DFT results

| crystal | symmetry | case | theory | remark | surface energy σ [J/m2] |
|---|---|---|---|---|---|
| KNaNdTaO5 | P4/nmm | (001) facet | r²SCAN | may be polar | 1.45 |
| LiCu2SbS4 | I-42m | (112) facet | r²SCAN | may be polar | 0.42 |
| Ag2ZnIn2S5 | C2221 | (501) facet | r2SCAN+rVV10 | - | 0.60 |
| Ag2GaAlSe4 | I-4 | (121) surface | r²SCAN | - | 0.49 |
| AgCdGaTe3 | Cm | (112) facet | r2SCAN+rVV10 | - | 0.39 |
| HfIrCu | Imma | (112) facet | r²SCAN | - | 2.23 |
| Nb2Co3Ga | P63/mmc | (11-20) facet | r²SCAN | - | 2.45 |
| Nb4Re | R-3m | (12-35) facet | r²SCAN | - | 2.86 |
| Th5NiBi3 | P63/mcm | (11-20) facet, NM calculation | r²SCAN | - | 0.86 |
| Y2Ag2InSn | P3m1 | (0001) facet | r2SCAN+rVV10 | - | 1.47 |
| Pt8(SO4)7(SeO4) | C2 | (10-1) facet | r²SCAN | - | 0.71 |
| Y3InN2 | P63/mmc | (10-11) surface | r²SCAN | - | 1.25 |